We ran HSE on Au substituting for Si (site 2 of 2) in SiO2 [P212121] (1 in 16) (remark: doubtful: it includes the strain energy of another functional's geometry) and found that its energy of substitution is 13.11 eV.
When Sc4TaS2 [Cmcm] is calculated with HSE, the calculated band gap E_g is 0.00 eV.
We ran SevenNet-0 (machine-learned potential) on V12ZnHg3N2 [I4mm] and found that its bulk elastic modulus is 165 GPa.
We ran N12-SX on the (11-20) surface of InAl2NAs2 [P3m1] (3.9 Å film) and found that its calculated band gap E_g is 2.47 eV.
When Zr substituting for V in V2Ru3 [I4/mmm] (1 in 10) is calculated with PBEsol+DMFT, the long-time d-shell moment in the paramagnet (maximum over sites) is 0.144 μ_B and the maximum short-time (τ = 0) d-shell moment is 1.796 μ_B.
When LaFeSi2(100) surface [Cmcm] (6.2 Å thick layer) is calculated with optB88-vdW (remark: doubtful: it includes the strain energy of another functional's geometry), the surface energy is 1.77 J/m².
We ran optB88-vdW on a neutral Al-on-Ru antisite defect (Al_Ru) in LaRuPd2Al4 [R-3m] (32 atoms per supercell) and found that its electronic DOS in a window of about ±0.4 eV centered on the Fermi energy is 0.440 states/eV per atom.
When Ag4Cu3(100) surface [I4mm] (5.6 Å thick layer) is calculated with DFT-LDA (remark: doubtful: it includes the strain energy of another functional's geometry), the surface energy is 1.68 J/m².
When Pd-site Pt (Pt_Pd) (site 2 of 3) in Pd3Au2Cu3 [Pmmm] (1 out of 12) is calculated with GGA-PBEsol, the electronic DOS in a window of about ±0.4 eV centered on the Fermi energy is 0.566 states/eV per atom.
We ran SevenNet-0 (machine-learned potential) on Cu11Al [P-62m] and found that its G_VRH is 40.05 GPa, its polycrystalline Young's modulus (Hill) is 109.4 GPa, its C11 is 187.5 GPa, its C12 is 115.5 GPa, its C13 is 100.4 GPa and its C33 is 220.7 GPa.
We ran HSE on the (010) surface of GaAlN2 [Pna21] (6.3 Å film) and found that its calculated band gap E_g is 3.55 eV.
We ran r²SCAN on Fe3Pt2Ni3 [Pmmm] and found that its lattice parameter a is 3.665 angstrom, its lattice constant b is 3.675 angstrom and its c-axis length is 7.385 angstrom.